Within CCSD(T) on pairs of molecules (with Hartree-Fock, MP2 and D4 for the rest), SO2F2 (sulfuryl difluoride) [Fmm2] is found to have a coupled-cluster CCSD(T) lattice energy E_latt of 32.4 kJ mol⁻¹.